Calculated properties

β-trisilicon tetranitride, V_N–Si_N complex, S = 1/2 center of charge +1 and roughly C1 symmetry, on one N site coordinated by 3 Si at 1.73 Å on average and another by 3 Si at 1.74 Å on average by r²SCAN on HSE06 geometries => net spin on all the N atoms 0.29 electrons, net spin on all the Si atoms 0.71 electrons